Computed values

C20H5F5 (P-1) was studied in r2SCAN+rVV10, where its energy spacing of the two uppermost valence bands equals 0.06 eV.

PdIrSrSi2 (I-4m2) was studied in r²SCAN, where its Ir 5d orbital occupancy per atom equals 8.2, its Ir 5d-band center vs. EF (occupied states) equals -3.41 eV, its Pd 4d orbital occupancy per atom equals 9.3, its Pd 4d-band center vs. EF (occupied states) equals -4.33 eV, its Si 3p orbital occupancy per atom equals 3.0 and its Si 3p-band center vs. EF (occupied states) equals -3.80 eV.

Within r²SCAN, Ba2MgZn3 (Cmcm) is found to have a position of the reflectivity dip of 440 nm and a R at the reflectance dip of 52 %.

Within r2SCAN+U, MgFeAlO4 (P4122) is found to have a calculated E_gap of 2.4 eV.

LaCuFeO6 (P1) was studied in r2SCAN+U, where its formation energy equals -1.6 eV per atom.

Within HSE06, LaMnInSe3 (Pnma) is found to have a calculated direct band gap of 2.01 eV.

Pr7Li8Ge10 (Cmmm) was studied in r²SCAN, where its plasma energy equals 1.85 eV, its root-mean-square Fermi velocity equals 4.28 ×10⁵ m/s, its ρ0 × λ equals 65.6 ×10⁻¹⁶ Ω m², its lowest Drude plasma frequency equals 1.11 eV, its ωp,max equals 2.44 eV and its ρλ product along the best axis equals 40.6 ×10⁻¹⁶ Ω m².

CuIr3La2Sb4 (P-4m2) was studied in r²SCAN, where its reflectivity (450 nm) equals 42 %, its reflectivity (550 nm) equals 39 %, its reflectivity (633 nm) equals 40 % and its reflectivity (650 nm) equals 41 %.

Within r2SCAN+U, Pu3KCs4O12 (I4/m) is found to have a volume of 18 Å³/atom.

VAu2 (Immm) was studied in r²SCAN, where its compression modulus equals 142 GPa.

Within r²SCAN, CuPt2TiLa (I-4m2) is found to have an interband part of Im ε(ω) at a photon energy of 3 eV of 14 and an interband part of Im ε(ω) at a photon energy of 5 eV of 8.2.

Pd4MgLa2As3 (P-4m2) was studied in r²SCAN, where its reflectivity (450 nm) equals 44 %, its reflectivity (550 nm) equals 42 %, its reflectivity (633 nm) equals 46 % and its reflectivity (650 nm) equals 47 %.